Calculated properties

| crystal | space group | theory | remark | formation energy per atom [eV/atom] |
|---|---|---|---|---|
| AuAsTe | #29 | rVV10 | - | 0.0 |
| ordered In₂Te₀.₅S₀.₅ | #12 | HSE | doubtful: it includes the strain energy of another functional's geometry | -0.2 |
| VCr₅Pd₂ | #115 | SevenNet-0 (machine-learned potential) | - | 0.1 |
| TiCuAgF₈ | #156 | rSCAN | doubtful: it includes the strain energy of another functional's geometry | -2.4 |
| Pt₂PdNi₄ | #160 | r²SCAN | - | 0.0 |
| ScAgTe₂ | #113 | PET-OMat-S (machine-learned potential) | - | -0.8 |
| CsK₂HSe₂O₈ | #8 | r²SCAN | - | -1.4 |
| CsK4CuBi2 | R-3m | HSE | - | -0.4 |